Simulation summary

Formula & Symmetry & System & Theory & Density of states N(E) averaged over approximately E_F ± 0.2 eV [states/eV per atom] \\
\hline
Zr3S4Te2 & P-3m1 & +1% biaxial strain in the (0001) plane, other dimensions held & r2SCAN & 0.177 \\
TiWS2Se2 & P-6m2, no. 187 & - & r2SCAN+D3(BJ) & 0.155 \\